Computed values

Formula; Symmetry; Case; Functional; Remark; Result
B2 AlNi; Pm-3m; +2% uniaxial strain along [110]; HSE; -; "average DOS within approximately ±0.2 eV of the Fermi level 0.305 states/eV per atom; average Fermi velocity 9.476 10⁵ m/s; E_strain 2.442 meV per atom; uniaxial stress σ (positive in tension) 2.728 GPa"
trigonal Al4AsN2P; P3m1; on the lattice of Ga4N2PAs; WC; -; average DOS within approximately ±0.2 eV of the Fermi level 0.064 states/eV per atom
yuanjiangite (AuSn); -; -; r²SCAN; -; "average DOS within approximately ±0.2 eV of the Fermi level 0.311 states/eV per atom; average Fermi velocity 11.88 10⁵ m/s"
monoclinic As2Cr; C2/m; -; HSEsol; -; average DOS within approximately ±0.2 eV of the Fermi level 0.124 states/eV per atom
K2HgF5; P4/mmm; -; r²SCAN+SOC; -; average DOS within approximately ±0.2 eV of the Fermi level 0.630 states/eV per atom
YPb2; Cmcm; -; LDA; -; average DOS within approximately ±0.2 eV of the Fermi level 0.498 states/eV per atom
hexagonal Co3Ga2Sr; P6/mmm; -; GGA-PBEsol; -; "average DOS within approximately ±0.2 eV of the Fermi level 1.199 states/eV per atom; near-E_F spin polarization -55.76 %; arithmetic mean of the Voigt and Reuss shear moduli 62.23 GPa; E_VRH 158.7 GPa; elastic modulus C11 177.7 GPa; elastic modulus C12 72.33 GPa"
tetragonal SiVZr; P4/nmm; -; GGA-PBEsol; -; "average DOS within approximately ±0.2 eV of the Fermi level 0.488 states/eV per atom; directionally averaged bare plasma frequency 3.638 eV; ħω_p,ab 3.984 eV; c-axis Drude plasma frequency 2.819 eV; direction-averaged resistivity scaling figure of merit (ρ_0λ) 15.59 10⁻¹⁶ Ω m²; basal-plane resistivity scaling figure of merit (ρ_0λ) 13.15 10⁻¹⁶ Ω m²"
tetragonal Ga2MgSrZn; I-4m2; +0.75% biaxial strain in the (110) plane; GGA-PBEsol; -; "average DOS within approximately ±0.2 eV of the Fermi level 0.430 states/eV per atom; E_strain 0.733 meV per atom; mean in-plane normal stress in the tension-positive convention 0.746 GPa"
FeN2; Pnnm; -; HSE; -; "average DOS within approximately ±0.2 eV of the Fermi level 0.154 states/eV per atom; largest single-site spin moment (m_max) 0.004 Bohr magnetons"
trigonal AuPd; P-3m1; -; r²SCAN; -; "average DOS within approximately ±0.2 eV of the Fermi level 0.963 states/eV per atom; average Fermi velocity 3.658 10⁵ m/s; directionally averaged bare plasma frequency 5.653 eV; ħω_p,ab 5.790 eV; c-axis Drude plasma frequency 5.369 eV; direction-averaged resistivity scaling figure of merit (ρ_0λ) 9.206 10⁻¹⁶ Ω m²"
MoGeP; P4/nmm; -; GGA-PBEsol; -; average DOS within approximately ±0.2 eV of the Fermi level 0.748 states/eV per atom
tetragonal GeRu2SiY; I4mm; +2% biaxial strain in the (001) plane; r²SCAN+SOC; doubtful: the average over energy may be far from the value at the Fermi level itself, and can even change the other way; average DOS within approximately ±0.2 eV of the Fermi level 0.434 states/eV per atom
TiPdAu; I4mm; -0.5% biaxial strain in the (110) plane; GGA-PBEsol; -; "average DOS within approximately ±0.2 eV of the Fermi level 0.508 states/eV per atom; average Fermi velocity 3.693 10⁵ m/s; E_strain 0.948 meV per atom; mean in-plane normal stress in the tension-positive convention -2.022 GPa"
tetragonal AuCu2Mg; P4/mmm; -; vdW-DF-cx; -; "average DOS within approximately ±0.2 eV of the Fermi level 0.309 states/eV per atom; average Fermi velocity 9.864 10⁵ m/s"
orthorhombic MnNi4Pt; Cmmm; -; HSE12s; -; "average DOS within approximately ±0.2 eV of the Fermi level 0.235 states/eV per atom; near-E_F spin polarization -27.38 %; largest single-site spin moment (m_max) 4.459 Bohr magnetons"